DFT results

According to r2SCAN, 4Hb-tantalum diselenide has a density of 8.12 g/cm³, an energy above competing phases of 17 meV/atom, a cohesive energy of 5.26 eV/atom and a states at Fermi level of 0.54 per eV per atom. When TaSe2 (2H, P63/mmc) is measured, the density is 8.669 g/cm³.

According to r2SCAN+rVV10, from the optical spectrum, AuGe2SbTe4 (Cmmm) has a plasma energy of the free electrons of 3.82 eV.

At the PBEsol with the coupling to phonons level, Lu4RuOs (Cmmm) shows a Sommerfeld coefficient γ of 6.17 mJ/(mol K²).

According to r2SCAN, ordered Ta$_{1.5}$Nb$_{0.5}$N$_3$ (Cmm2, no. 35) has a net moment of 0.00 μB per atom.

At the vdW-DF-cx, at 0 K, by one route level, Tm$_2$GeI$_2$ (R$\bar{3}$m, no. 166) shows a spontaneous polarisation of 0.0 μC/cm².

According to r2SCAN, AlPtO$_2$ (R$\bar{3}$m, no. 166) has a resistivity at 300 K of 4.8 μΩ cm.

At the HSE06 level, IrSbAs (P21/c) shows a calculated band gap of 0.58 eV. Measurements on IrSbAs (phase not stated) find a band gap of 0.4 eV (ceramic, approximate thermal gap, sintered sample, data up to 800 K, resistivity versus temperature).

At the r2SCAN level, InSBr (Pmmn) shows a mean electron mass of 0.55 electron masses.

According to G0W0 with spin-orbit coupling, NbLiK$_2$O$_4$ (C2/m, no. 12) has a calculated band gap of 6.78 eV.

At the r2SCAN level, Th$_2$CuPN$_2$ (P6$_3$/mmc, no. 194) (temperature: 300) shows a share of the heat-carrying phonons' scattering that is by four-phonon collisions at 300 K by the Boltzmann equation in r2SCAN of 6 % and a free path beyond which half of the heat is carried at 300 K by the Boltzmann equation in r2SCAN of 45.8 nm.

According to r2SCAN+rVV10, KAgBr4 (I4/mcm) has an energy of formation of -0.75 eV per atom.

According to r2SCAN, RuSbAs (P2$_1$/c, no. 14) has an energy of formation of -0.35 eV per atom.

At the r2SCAN level, Ca$_4$Tl$_3$KF$_{12}$ (Pm, no. 6) shows an energy of formation of -3.39 eV per atom.

At the r2SCAN level, ZnMnNaGe$_2$ (P4/nmm, no. 129) shows a root-mean-square Fermi velocity of 6.80 10⁵ m/s.

According to PBEsol, at 300 K with vibrations, Tl$_4$Te$_3$ (I$\bar{4}$3d, no. 220) has a volume at 300 K with vibrations by PBEsol of 31.72 Å³ per atom.

According to HSE06, W$_2$XeS$_4$ (P$\bar{6}$m2, no. 187) has a calculated band gap of 2.07 eV.

According to r2SCAN, CsSbAsF$_7$ (P1, no. 1) has an energy of formation of -2.56 eV per atom.

According to r2SCAN+rVV10, LiSbO$_2$ (C2/c, no. 15) has a density of 4.43 g/cm³, an energy above competing phases of 57 meV/atom and a cohesive energy of 4.25 eV/atom.

According to r2SCAN, Ca3PN (Pm-3m) has an electronic permittivity by r2SCAN of 7.33.

At the PBEsol level, Rh$_3$RuAs$_{12}$ (R$\bar{3}$, no. 148) shows a mean linear thermal expansion at 300 K in the full quasi-harmonic approximation by PBEsol of 7.1 10⁻⁶/K and a share of the other modes' expansion at 300 K that stiffening modes cancel, by PBEsol of 1 %.

According to r2SCAN, Ca2NH (R-3m) has a density of 2.48 g/cm³, an energy above competing phases of -49 meV/atom and a cohesive energy of 3.77 eV/atom.

At the HSE06 level, double perovskite barium indium niobate shows a calculated least direct gap of 5.25 eV, a density of 6.76 g/cm³ and an energy above competing phases of -55 meV/atom.

At the r2SCAN level, RbTiO$_3$H (Ama2, no. 40) shows a volume of 15.5 Å³ per atom.

According to DD-r2SCANH with spin-orbit coupling, NbNa$_5$O$_5$ (C2/c, no. 15) has an excess of the least direct gap over the band gap by DD-r2SCANH of 0.00 eV.

According to r2SCAN, of the electrons alone, at long wavelengths, CaSrIBr$_3$ (P2$_1$, no. 4) has a birefringence of 0.019 and a refractive index of 1.869.

At the r2SCAN level, Y$_2$CF$_2$ (P$\bar{3}$m1, no. 164) shows a volume of 14.7 Å³ per atom.

At the r2SCAN+rVV10 level, In$_3$Hg$_2$TaSe$_2$ (P$\bar{6}$m2, no. 187) shows an energy of formation of -0.36 eV per atom.

At the r2SCAN level, GaYb$_2$ (Pnma, no. 62) shows a net moment of 0.00 μB per atom.

At the r2SCAN level, AlLaN$_2$ (C2/c, no. 15) shows a density of 5.09 g/cm³ and a cohesive energy of 5.57 eV/atom.

According to a symmetry test for piezoelectricity, zirconium oxide (ZrO$_2$) (P4$_2$/nmc, no. 137) has a largest harvesting figure e31,f²/ε of 0.0 GPa, a hydrostatic piezoelectric coefficient of 0.0 pC/N, a largest piezoelectric shear coefficient of 0.0 pC/N and a largest coupling of a shear thickness vibration of 0.0 %.

According to r2SCAN, TiZnMgO$_4$ (Imma, no. 74) has a volume of 10.6 Å³ per atom.

According to r2SCAN, Hf$_2$Si$_2$SeS (P4mm, no. 99) has a volume of 17.5 Å³ per atom.